Simulation summary

Within r²SCAN, MoO5W (Amm2) ((001) biaxial strain, ε = +1.2%) is found to have a maximum first-shell O–neighbour separation r_max of 2.459 Å and a (001) out-of-plane strain of -0.647 %. CGe2O2 (I-4m2) ((001) biaxial strain, ε = -2%) was studied in PBE+D3(BJ) (remark: without LO-TO splitting), where its highest optical phonon frequency at Γ equals 806 cm-1. Within PET-OMat-S (machine-learned potential), Ge2NiSi2Zr (C2) is found to have a lowest optical phonon frequency at Γ (imaginary shown as negative) of -44.77 cm-1. Within r²SCAN, Cr3HfN4 (Pm-3m) (remark: not the ground state) is found to have a bulk modulus B0 of 259 GPa.